[DFT (LDA)] ordered Sn₀.₅Si₀.₅O₂ (F-43m, no. 216): conduction-band effective mass = 0.48 m_e
[GLLB-SC] AlB₂N₃ (Cmc2₁, no. 36), at 12 gigapascals: conduction-band effective mass = 0.88 m_e